| Crystal | Symmetry | System | Theory | Remark | Result |
|---|---|---|---|---|---|
| CrOs₂S₈W₅ | P1 | - | HSE06 | - | average volume per atom 15.7 A^3/atom |
| LaCuGa3 | I4mm | - | PBEsol | - | density of electronic states g(E) within roughly 0.2 eV on either side of the Fermi level 0.302 states/eV per atom |
| Rh₂Te | P31m | - | HSE06 | - | density of electronic states g(E) within roughly 0.4 eV on either side of the Fermi level 0.382 states/eV per atom |
| MnSb2S4 | P-1 | P substituting for S (site 4 of 4), 1 in 16 | r²SCAN+rVV10 | not the ground state | ⟨d_NN⟩ (dopant site, 3-fold coordination) 2.569 angstrom; relative change in volume per atom -1.468 % |
| orthorhombic PtSi | Pnma | (001) surface, 11.8 Å film | LDA | doubtful: it includes the strain energy of another functional's geometry | γ_surf 1.83 J m⁻² |
| Ag₄CuPt | C2/m | - | r2SCAN | - | volumetric mass density 11.95 g/cm3; average nearest-neighbor distance ⟨d_NN⟩ 2.769 angstrom; lattice parameter along the a axis 9.421 angstrom; b lattice parameter 2.843 angstrom; c-axis lattice parameter 7.863 angstrom; lattice parameter β (conventional cell) 114.4 deg |
| Ag2Sn3GeTe6 | P-1 | neutral O interstitial, 36-atom cell, from the pure elements | PBEsol | - | formation enthalpy -0.75 eV |
| H₄K₂Pt | P4₂/mnm | (1 0 0) surface, film 5.6 angstroms in thickness | PBEsol | - | VBM depth below vacuum 4.84 eV |
| B₂Co₂Nd | I4/mmm | (1 0 0) surface, film 3.5 angstroms in thickness | PET-OMat-S (machine-learned potential) | - | γ_surf 2.29 J m⁻² |
| AgAu₄Ca₂Ga₃ | P4̄m2 | Gaᵢ⁰ defect, 30-atom supercell, referenced to the pure elements | PBEsol | - | formation enthalpy 0.75 eV |
| Ir₃Ta | R3̄m | Zr_Ta defect (site 1 of 2), 1 of 12 replaced | HSE06 | - | energy of substitution -0.07 eV |
| CoMoP | Pnma | - | r2SCAN | - | density of electronic states g(E) within roughly 0.4 eV on either side of the Fermi level 0.616 states/eV per atom |